DFT results

AlN, point defect As(Al), charge +1, spin 1/2, about Cs symmetry, nucleus: Al with 4 N at 1.87 to 1.89 Å, 1.88 Å from the atom with the most spin, mean of 2 alike | DD-PBE0 on HSE06 geometries (remark: this charge is never the stable one; the isotropic part lacks core polarization) | ²⁷Al Fermi contact coupling A_iso -6.13 MHz | ²⁷Al anisotropic hyperfine constant b (A∥ = a + 2b) 0.84 MHz
alpha-Al2O3 (R-3c), nearest-neighbor C(Al)–V(Al) pair, charge 0, spin 1, about C1 symmetry, nucleus: Al with 6 O at 1.89 to 1.95 Å, part of the defect, 3.71 Å from the atom with the most spin | PBEsol on HSE06 geometries (remark: the ground state is unsure; the isotropic part lacks core polarization) | ²⁷Al Fermi contact coupling A_iso -0.27 MHz | ²⁷Al anisotropic hyperfine constant b (A∥ = a + 2b) 0.18 MHz
4H-SiC (P63mc), nearest-neighbor Al(Si)–H(i) pair, 4H polytype, charge -1, spin 1/2, on the quasi-cubic site of Si, about Cs symmetry, nucleus: Al with 4 C at 1.97 to 1.99 Å, part of the defect, 2.38 Å from the atom with the most spin | r2SCAN on HSE06 geometries (remark: this charge is never the stable one; the isotropic part lacks core polarization) | ²⁷Al Fermi contact coupling A_iso 28.2 MHz | ²⁷Al anisotropic hyperfine constant b (A∥ = a + 2b) 1.94 MHz